Calculated properties

We ran RPBE on the Cu adatom on Al-terminated θ-CuAl2(001) (ideal bulk truncation, energetically most favorable termination) (remark: the same calculation in r2SCAN missed its lab check on pure metals' adatoms) and found that its migration energy is 0.43 eV and its total activation energy of diffusion (E_form + E_mig), stoichiometric crystal at 300 °C is 0.89 eV.